First-principles data

| compound | system | functional | remark | BDE(0 K) [eV] |
|---|---|---|---|---|
| gas-phase dissociation ZnEtF → ZnF + C2H5 | - | r²SCAN-D4//ωB97X-D3(BJ) | not checked against measurements | 2.79 |
| gas-phase dissociation HfCl3(NEtMe) → HfCl3 + NEtMe | - | B2GP-PLYP-D3(BJ)//ωB97X-D3(BJ) | not checked against measurements | 4.35 |
| gas-phase dissociation Ga(allyl)Me2 → GaMe2 + allyl | - | PBE0-D3(BJ)//ωB97X-D3(BJ) | not checked against measurements | 2.44 |
| the gas-phase dissociation Zn(iBu) → Zn + iBu | - | CCSD(T)//ωB97X-D3(BJ) | not checked against measurements | 0.65 |
| gas-phase dissociation InMe3(PH3) → InMe3 + PH3 | - | B2GP-PLYP-D3(BJ)//ωB97X-D3(BJ) | not checked against measurements | 0.36 |
| gas-phase dissociation InH2Ph → InH2 + Ph | - | CCSD(T)//ωB97X-D3(BJ) | not checked against measurements | 3.26 |
| ReO2F → ReOF + O (gas phase) | - | ωB97M-V//ωB97X-D3(BJ) | not checked against measurements | 6.72 |
| gas-phase dissociation C5Me5H → C5Me5 + H | parent molecule: pentamethylcyclopentadiene | r²SCAN-D4//ωB97X-D3(BJ) | not checked against measurements | 3.06 |
| gas-phase dissociation InMe2(dmae) → InMe(dmae) + CH3 | dmae: 2-dimethylaminoethoxo | B2GP-PLYP-D3(BJ)//ωB97X-D3(BJ) | not checked against measurements | 2.71 |
| the gas-phase dissociation GeEt2Cl2 → GeEtCl2 + C2H5 | - | PBE0-D3(BJ)//ωB97X-D3(BJ) | not checked against measurements | 3.09 |
| gas-phase dissociation Et2O → CH3CHOCH2CH3 + H | parent molecule: diethyl ether | r²SCAN-D4//ωB97X-D3(BJ) | not checked against measurements | 3.77 |
| gas-phase dissociation Co(CO)2(NO)(CNMe) → Co(CO)(NO)(CNMe) + CO | CNMe: methyl isocyanide | PBE0-D3(BJ)//ωB97X-D3(BJ) | not checked against measurements | 1.41 |